DFT results

Q: What does r²SCAN+rVV10 give for an isolated slab with 8 metal-atom layers built from bulk P42/nmc HfO2 in the (100) orientation (indexing cell 3.6 Å × 3.6 Å × 5.2 Å, H2O uptake of 5 per 37 Å² per side) (remark: not checked against measurements; it may have no barrier to the lower form; some molecules are loosely bound and turn easily; sensitive to the arrangement of H; only metastable; the k-mesh can miss a band edge)?
A: The mean IE of the two faces is 6.09 eV, the average electron affinity (EA) of the top and bottom surfaces is 1.16 eV and the theoretical energy gap (counting any surface states) is 4.93 eV.

Q: What does one-shot HSE06 on r²SCAN+rVV10 orbitals and geometries give for a free-standing wurtzite (P6_3mc) AlN(10-10) slab with 6 cation layers (2×1 slab, coverage of 2 HCl per 31 Å² on each face) (remark: this method missed its lab check; sensitive to the arrangement of H; the k-mesh can miss a band edge)?
A: The ionization energy from the bulk VBM averaged over both surfaces is 8.98 eV.